Calculated properties

Crystal  Space group  System  Method  Valence band maximum below the vacuum level [eV]
monoclinic magnesium gallium sulfide (MgGa2S4)  C2/c  (110) facet, top layer S (out of GaS), then Ga (out of GaS), S (out of GaS), Ga (out of GaS) and S, from the bulk band edges  HSE06  6.80